Calculated properties

RbTlSnSe3 (C2/m) by r2SCAN+rVV10 -> nearest neighbours (Sn–Se) 2.47 Å, nearest neighbours (Tl–Se) 3.30 Å, nearest neighbours (Rb–Se) 3.31 Å
C10H12N4O4 (P21) by r2SCAN+rVV10 -> nearest neighbours (H–O) 0.99 Å, nearest neighbours (H–N) 1.04 Å, nearest neighbours (C–H) 1.08 Å, nearest neighbours (C–O) 1.23 Å, nearest neighbours (C–N) 1.31 Å